CeTa3S6 (R32), temperature: 300 by Boltzmann equation in r²SCAN (remark: without scattering by spins) -> Tr(κL)/3 at 300 K from DFT (r2SCAN) and the Boltzmann transport equation 15.87 W/(m·K), lattice thermal conductivity along the least conductive direction at 300 K (r2SCAN) 6.59 W/(m·K), maximum-to-minimum directional phonon thermal conductivity ratio at 300 K from the r²SCAN functional 3.1
Y8Pt8O27 (Pmm2), temperature: 300, grain: 50 by Boltzmann equation in r²SCAN -> Tr(κL)/3 at 300 K from DFT (r2SCAN) and the Boltzmann transport equation 13.87 W/(m·K), lowest directional κL at 300 K (r2SCAN, phonon BTE) 13.42 W/(m·K), κph anisotropy ratio (max/min, 300 K, r2SCAN-BTE) 1.09, ⟨Γ/ω⟩ (phonon BTE, r2SCAN, 300 K) 1.39 %, fraction of the phonon thermal conductivity carried by interband tunneling at 300 K (r2SCAN BTE) 3.63 %, direction-averaged κL (r2SCAN, 300 K, 50 nm grains) 4.1 W/(m·K)
andalusite (Al2SiO5), temperature: 300 by Boltzmann equation in r²SCAN -> Tr(κL)/3 at 300 K from DFT (r2SCAN) and the Boltzmann transport equation 11.90 W/(m·K), lattice thermal conductivity along the least conductive direction at 300 K (r2SCAN) 7.80 W/(m·K), κph anisotropy ratio (max/min, 300 K, r2SCAN-BTE) 1.91, ⟨Γ/ω⟩ (phonon BTE, r2SCAN, 300 K) 1.75 %, fraction of the phonon thermal conductivity carried by interband tunneling at 300 K (r2SCAN BTE) 6.71 % [lab value: thermal conductivity = 7.58 W/(m K) (andalusite, 293 K)]
Cu2BeSiS4 (I-4), temperature: 300 by Boltzmann equation in r²SCAN -> Tr(κL)/3 at 300 K from DFT (r2SCAN) and the Boltzmann transport equation 7.98 W/(m·K), lattice thermal conductivity along the least conductive direction at 300 K (r2SCAN) 7.70 W/(m·K), κph anisotropy ratio (max/min, 300 K, r2SCAN-BTE) 1.10, ⟨Γ/ω⟩ (phonon BTE, r2SCAN, 300 K) 1.97 %, fraction of the phonon thermal conductivity carried by interband tunneling at 300 K (r2SCAN BTE) 1.66 %
HgCdAs2P2 (P41), temperature: 300 by Boltzmann equation in r²SCAN -> Tr(κL)/3 at 300 K from DFT (r2SCAN) and the Boltzmann transport equation 1.32 W/(m·K), lowest directional κL at 300 K (r2SCAN, phonon BTE) 1.29 W/(m·K), κph anisotropy ratio (max/min, 300 K, r2SCAN-BTE) 1.03, ⟨Γ/ω⟩ (phonon BTE, r2SCAN, 300 K) 1.88 %, fraction of the phonon thermal conductivity carried by interband tunneling at 300 K (r2SCAN BTE) 5.91 %
MgBeSe2 (P-4m2), temperature: 300, grain: 20 by Boltzmann equation in r²SCAN+rVV10 -> Tr(κL)/3 at 300 K from DFT (r2SCAN) and the Boltzmann transport equation 25.28 W/(m·K), lowest directional κL at 300 K (r2SCAN, phonon BTE) 20.52 W/(m·K), κph anisotropy ratio (max/min, 300 K, r2SCAN-BTE) 1.35, ⟨Γ/ω⟩ (phonon BTE, r2SCAN, 300 K) 0.70 %, fraction of the phonon thermal conductivity carried by interband tunneling at 300 K (r2SCAN BTE) 0.00 %, average lattice thermal conductivity at 300 K for a grain size of 20 nm (r2SCAN+rVV10) 5.8 W/(m·K)
BaPo (P6_3/mmc), temperature: 300 by Boltzmann equation in r²SCAN+rVV10 -> Tr(κL)/3 at 300 K from DFT (r2SCAN) and the Boltzmann transport equation 2.52 W/(m·K), lowest directional κL at 300 K (r2SCAN, phonon BTE) 2.30 W/(m·K), κph anisotropy ratio (max/min, 300 K, r2SCAN-BTE) 1.29, ⟨Γ/ω⟩ (phonon BTE, r2SCAN, 300 K) 1.27 %, fraction of the phonon thermal conductivity carried by interband tunneling at 300 K (r2SCAN BTE) 4.51 %
SrSc2Se4 (Pnma), temperature: 300 by Boltzmann equation in r²SCAN+rVV10 -> Tr(κL)/3 at 300 K from DFT (r2SCAN) and the Boltzmann transport equation 3.23 W/(m·K), lowest directional κL at 300 K (r2SCAN, phonon BTE) 2.23 W/(m·K), κph anisotropy ratio (max/min, 300 K, r2SCAN-BTE) 2.27, mean fractional phonon linewidth ⟨Γ/ω⟩ at T = 300 K from vdW-corrected r²SCAN 1.2 %, off-diagonal share of the phonon thermal conductivity at 300 K (r2SCAN including dispersion interactions) 9.00 %
Ag3Cd3Ga11Te20 (R3), temperature: 300 by Boltzmann equation in r²SCAN+rVV10 -> Tr(κL)/3 at 300 K from DFT (r2SCAN) and the Boltzmann transport equation 0.20 W/(m·K), lowest directional κL at 300 K (r2SCAN, phonon BTE) 0.18 W/(m·K), κph anisotropy ratio (max/min, 300 K, r2SCAN-BTE) 1.36, mean fractional phonon linewidth ⟨Γ/ω⟩ at T = 300 K from vdW-corrected r²SCAN 7.2 %, off-diagonal share of the phonon thermal conductivity at 300 K (r2SCAN including dispersion interactions) 67 %
CdBe4Te5 (P-4m2), temperature: 300 by Boltzmann equation in r²SCAN+rVV10 -> Tr(κL)/3 at 300 K from DFT (r2SCAN) and the Boltzmann transport equation 10.78 W/(m·K), smallest principal value of the lattice thermal conductivity tensor at 300 K from r²SCAN with van der Waals interactions 4.02 W/(m·K), κL,max/κL,min (r2SCAN+vdW, 300 K) 3.5, mean fractional phonon linewidth ⟨Γ/ω⟩ at T = 300 K from vdW-corrected r²SCAN 0.6 %, fraction of the phonon thermal conductivity carried by interband tunneling at 300 K (r2SCAN BTE) 1.38 %
ZrSnO4 (Cmmm), temperature: 300 by Boltzmann equation in r²SCAN -> Tr(κL)/3 at 300 K from DFT (r2SCAN) and the Boltzmann transport equation 29.47 W/(m·K), lattice thermal conductivity along the least conductive direction at 300 K (r2SCAN) 23.7 W/(m·K), κph anisotropy ratio (max/min, 300 K, r2SCAN-BTE) 1.66, ⟨Γ/ω⟩ (phonon BTE, r2SCAN, 300 K) 1.30 %, fraction of the phonon thermal conductivity carried by interband tunneling at 300 K (r2SCAN BTE) 1.00 %
Ba6Cu3Sn3SbSe16 (R3c), temperature: 300 by Boltzmann equation in r²SCAN -> Tr(κL)/3 at 300 K from DFT (r2SCAN) and the Boltzmann transport equation 0.63 W/(m·K), lowest directional κL at 300 K (r2SCAN, phonon BTE) 0.60 W/(m·K), κph anisotropy ratio (max/min, 300 K, r2SCAN-BTE) 1.19, mean relative phonon linewidth at 300 K (r2SCAN) 4.1 %, relative coherence contribution to the lattice thermal conductivity at 300 K (r2SCAN) 31 %